First-principles data

orthorhombic Y₃In₃GaAlN₈ (C222, No. 21) was studied in revTPSS (remark: doubtful: it includes the strain energy of another functional's geometry), where its E_mix (ref. Y₃In₄AlN₈ and Y₃Ga₄AlN₈, both C222) equals 25.42 meV atom⁻¹.